Calculated properties

La₂Hf₂O₇ pyrochlore by DFT (PBE) -> formation energy -3.5 eV/atom
Sb₈Se₆TeS₅, atomically thin sheet by DFT (PBE) (remark: doubtful: it includes the strain energy of another functional's geometry) -> formation energy -0.2 eV/atom
Ti2Ni2GeSi (space group Pmn21) by PET-OMat-S (machine-learned potential) -> formation energy -0.7 eV/atom
W₂MoSi₆ (space group C222) by SCAN (remark: doubtful: it includes the strain energy of another functional's geometry) -> formation energy -0.3 eV/atom
CSi3 (space group P3) by MACE-MPA-0 (machine-learned potential) -> formation energy 0.2 eV/atom
Sr₄Li₄AlSn₃ (space group P3m1) by LAK (remark: doubtful: it includes the strain energy of another functional's geometry) -> formation energy -0.4 eV/atom
HfTaSe₄ (space group P2/m), atomically thin sheet, 1 layer by DFT-LDA -> formation energy -1.0 eV/atom
Cd₂H₃F (space group Pn-3m) by DFT (PBE) (remark: doubtful: it includes the strain energy of another functional's geometry) -> formation energy -0.1 eV/atom